Calculated properties

RPBE//r²SCAN+rVV10 predicts that a full inhibitor layer of pinacolborane (bound by HBpin → BC6H12O2* + ½ H2) on clean ruthenium (0001) surface (2.5 molecules per nm² in a 1.57 nm² surface cell) (remark: r2SCAN+rVV10 missed its lab check on layers' densities and losses) has an average reaction energy per molecule of 0.42 eV. transition-state theory on HSE06-D3(BJ)//r²SCAN+rVV10 predicts that HfCl4 adsorbed on a full inhibitor layer of phenol (bound by phenol + OH* → C6H5O* + H2O; 4.1 per nm²) on amorphous SiO2 with 4.1 OH/nm² (surface cell area 1.45 nm²) (remark: not checked against measurements; one patch of a glass that a learned potential made; the slab has a lower form; with estimated vibrations) has an Arrhenius desorption activation energy of the intact molecule at 250 °C of 0.57 eV, a log10 of the molecular desorption rate constant in s⁻¹ at 150 °C of 9.7, a log10 of the molecular desorption rate constant in s⁻¹ at 250 °C of 11.0 and a log10 of the molecular desorption rate constant in s⁻¹ at 350 °C of 11.8. transition-state theory on rev-vdW-DF2//r²SCAN+rVV10 predicts that GaCl3 adsorbed on a full inhibitor layer of (dimethylamino)trimethylsilane (bound by SiMe3(NMe2) + H* → SiC3H9* + C2H7N; 2.5 per nm²), less one molecule per cell, on amorphous HfO2 with 6.7 OH/nm² (1.19 nm² supercell, gas pressure 10 Pa) (remark: not checked against measurements; one patch of a glass that a learned potential made; with estimated vibrations) has a log10 of the equilibrium site occupancy (fraction of sites) by the intact molecule at 250 °C, neglecting reactions of 0.0. transition-state theory on r²SCAN+rVV10 gives bis(acetylacetonato)dioxomolybdenum adsorbed on a full inhibitor layer of aniline (bound by aniline → C6H6N* + ½ H2; 2.7 per nm²), less one molecule per cell, on bare W(110) (1.48 nm² cell, gas at 10 Pa) (remark: not checked against measurements; with estimated vibrations) a log10 of the equilibrium site occupancy (fraction of sites) by the intact molecule at 250 °C, neglecting reactions of 0.0. r²SCAN+rVV10 gives MoCl5 adsorbed on a full inhibitor layer of diethyl sulfide (bound by Et2S → C2H5S* + C2H5*; 2.2 per nm²) on clean TiN(100) surface (surface cell area 1.78 nm²) (remark: not checked against measurements) a molecular adsorption energy (negative if bound) of -3.63 eV. r²SCAN+rVV10 gives MoCl5 adsorbed on clean copper (110) surface (surface cell area 1.08 nm²) a molecular adsorption energy (negative if bound) of -5.22 eV.